Gd6IrCl11 (C2/m) by r²SCAN+rVV10 → size of the spin moment per gadolinium atom with spin-orbit interaction included 6.97 μB
Ca2CuAu4Ga3 (P-4m2, no. 115) by DFT-r2SCAN → modulus of the copper nuclear quadrupole coupling e²Qq/h 6.95 MHz, highest ν_NQR(Cu) 3.48 MHz
CaNb4Se8 (C2/m, no. 12) by DFT-HSE06 → calculated band gap 0.16 eV
Rb2Li2HfSe4 (C2/m, no. 12) by r²SCAN+rVV10 → modulus of the lithium nuclear quadrupole coupling e²Qq/h 0.032 MHz, highest ν_NQR(Li) 0.017 MHz, electric field gradient V_zz at Hf -11.2 ×10²¹ V/m², asymmetry parameter η of the Hf EFG tensor 0.40, modulus of the hafnium nuclear quadrupole coupling e²Qq/h 911 MHz, highest ν_NQR(Hf) 192 MHz
MgCu2Zn4 (I4/mmm, no. 139) by DFT-r2SCAN → ω_p 7.19 eV, v_F,rms 9.84 ×10⁵ m/s, electrical resistivity times electron MFP 9.84 ×10⁻¹⁶ Ω m², smallest intraband plasma frequency 5.96 eV, largest intraband plasma frequency 7.74 eV, product of resistivity and electron mean free path along the most favourable axis 8.51 ×10⁻¹⁶ Ω m²
RuPd (P4/nmm, no. 129) by DFT-r2SCAN → R(450 nm) 74 %, R(550 nm) 77 %, R(633 nm) 78 %, R(650 nm) 79 %
NaNdGa4Se8 (Fddd) by DFT-HSE06 (remark: 4f levels left out) → calculated band gap 2.39 eV
silver(I) orthoborate (R-3c, no. 167) by r²SCAN shifted to the HSE06 gap → RI (long-wavelength limit) 2.15, clamped-ion dielectric permittivity ε(∞) 4.61, 589 nm refractive index 2.24, long-wavelength birefringence 0.115, double refraction for 589 nm light 0.132, threshold energy for direct absorption of 1 per micrometer 3.08 eV
CaYGa3 (Cmcm, no. 63) by DFT-r2SCAN → C11 88.2 GPa, C12 29.6 GPa, C13 30.0 GPa, C22 118 GPa, C23 34.6 GPa, C33 150 GPa
NbNiCuZn (F-43m) by DFT-r2SCAN → enthalpy of formation -0.14 eV/atom
NaCeP2Se6 (P21/c) by r²SCAN+rVV10 shifted to the HSE06 gap → RI at 589 nm (along b) 2.47, refractive index n at 11° from [100] (λ = 589 nm) 2.47, principal refractive index at 589 nm (axis inclined 10° to c) 2.58
Ca2NiSn2 (C2/m, no. 12) by DFT-r2SCAN → volume per atom 24.6 Å3/atom
Co(BrO4)2·6H2O (P-3m1, no. 164) by r²SCAN+rVV10 shifted to the HSE06 gap → real part of the refractive index at 589 nm with the electric field perpendicular to c 1.63, real part of the refractive index for E ∥ c at 589 nm 1.59
Pb2BiVO6 (Pnma, no. 62) by DFT-r2SCAN → average atomic basin volume of lead from Bader analysis 24.9 Å^3, average atomic basin volume of bismuth from Bader analysis 20.9 Å^3, average atomic basin volume of vanadium from Bader analysis 7.6 Å^3, average atomic basin volume of oxygen from Bader analysis 15.9 Å^3
Tl4NpO5 (I4/m, no. 87) by DFT-r2SCAN → nearest-neighbour Np–O distance 2.03 angstrom, nearest-neighbour Tl–O distance 2.53 angstrom
Ca2Pt4AlGe3 (P-4m2) by DFT-r2SCAN → ω_p 4.44 eV, v_F,rms 5.12 ×10⁵ m/s, electrical resistivity times electron MFP 13.3 ×10⁻¹⁶ Ω m², smallest intraband plasma frequency 2.88 eV, largest intraband plasma frequency 5.04 eV, product of resistivity and electron mean free path along the most favourable axis 10.1 ×10⁻¹⁶ Ω m²